Calculated properties

HSE06 predicts that cubic Au1 Cu4 Er1 (F$\bar{4}$3m, no. 216) (ε$_{biax}$ = +2.4% in the (001) plane) has a net spin moment of 0.56 μ_B/atom.

HSE06 predicts that HfZrMn4 (F-43m) (+0.5% uniaxial strain along [110]) has a net spin moment of 1.83 μ_B/atom.

TM gives trigonal Cr1 Ga2 O4 (P$\bar{3}$m1, no. 164) a net spin moment of 0.50 μ_B/atom.

optB88-vdW gives wolframite-type NiMoO$_4$ (ε$_{biax}$ = +1% in the (010) plane) (remark: not the ground state) a net spin moment of 0.33 μ_B/atom.

optB86b-vdW gives hexagonal Fe1 Te1 (P6$_3$/mmc, no. 194) a net spin moment of 0.80 μ_B/atom.

BEEF-vdW gives monoclinic Co1 Fe2 Pt6 Zr3 (C2/m, no. 12) a net spin moment of 0.38 μ_B/atom.

optB86b-vdW+U+SOC predicts that tetragonal Gd1 O4 V1 (P4/nbm, no. 125) (-1% uniaxial strain parallel to [110]) has a net spin moment of 1.16 μ_B/atom.

HSE06 predicts that monoclinic Ga1 I4 Mo1 O1 (C2, no. 5) has a net spin moment of 0.14 μ_B/atom.

HSE06 predicts that ThCr2Si2-type LaCo$_2$P$_2$ (under 2 GPa pressure) has a net spin moment of 0.34 μ_B/atom. Measurements on LaCo2P2 (tetragonal, I4/mmm) at ambient pressure find a saturation moment per atom of 0.156 μB (magnetic measurement).

PBEsol gives CsCoS2 (Immm) (-2.4% uniaxial strain along [001]) a net spin moment of 0.15 μ_B/atom.

PBEsol gives orthorhombic Au8 Nb1 V1 (Cmmm, no. 65) a net spin moment of 0.00 μ_B/atom.

PBEsol gives cubic Co2 Sn1 Y1 (Fm$\bar{3}$m, no. 225) a net spin moment of 0.26 μ_B/atom.

PBEsol+U gives tetragonal Mn1 Se4 Sn1 Tl2 (I$\bar{4}$2m, no. 121) a net spin moment of 0.00 μ_B/atom.

PBEsol predicts that tetragonal Co2 Fe8 Ga1 Sn1 (I4/mmm, no. 139) has a net spin moment of 1.63 μ_B/atom.

LAK gives tetragonal Fe1 Hg1 N1 Ni2 (P4/mmm, no. 123) (constrained to the FeNi$_2$ZnN lattice) a net spin moment of 0.55 μ_B/atom.

LDA+SOC gives rhombohedral Ni1 Pt1 (R$\bar{3}$m, no. 166) (ε$_{biax}$ = -1% in the (11$\bar{2}$0) plane) a net spin moment of 0.43 μ_B/atom. In experiments on unstrained Ni1 Pt1 (disordered, Fm-3m), the saturation moment per atom is 0.25 μB (disordered, vibrating sample magnetometer).